First-principles data

HSE06 gives a Zr-for-Ti substitution in Tl3TiOF5 (P1, no. 1) (1 in 4) a substitution energy E_sub of -0.94 eV.
r²SCAN+D3(BJ) predicts that a F-for-O substitution (2-fold site) in Bi2WO6 (P42/mnm, no. 136) (1 in 24) has a substitution energy E_sub of -0.46 eV.
rVV10 predicts that a Cd-for-Si substitution (site 2 of 2) in alpha-Si3N4 (P31c, no. 159) (1 in 12) (remark: doubtful: it includes the strain energy of another functional's geometry) has a substitution energy E_sub of 7.97 eV.
optPBE-vdW predicts that S substituting for I (site 1 of 2) in H2I3 (Fdd2) (1 in 18) (remark: doubtful: it includes the strain energy of another functional's geometry) has a substitution energy E_sub of 1.02 eV.
r²SCAN+D3(BJ) predicts that a Sn-for-As substitution (6-fold site) in La2PtAs2 (P63/mmc, no. 194) (1 in 12) has a substitution energy E_sub of 2.48 eV.
mBEEF predicts that a Ta-for-vanadium substitution in Sr3V2O8 (R-3m, no. 166) (1 in 4) (remark: doubtful: it includes the strain energy of another functional's geometry) has a substitution energy E_sub of -0.60 eV.
optB88-vdW gives a Li-for-Ga substitution in BaZnGa (P-6m2, no. 187) (1 in 8) (remark: doubtful: it includes the strain energy of another functional's geometry) a substitution energy E_sub of 0.70 eV.
HSE06+D3(BJ) gives a S-for-O substitution (next to 1 Se and 2 V) in H2VSeO5 (P-1, no. 2) (1 in 20) (remark: doubtful: it includes the strain energy of another functional's geometry) a substitution energy E_sub of 2.71 eV.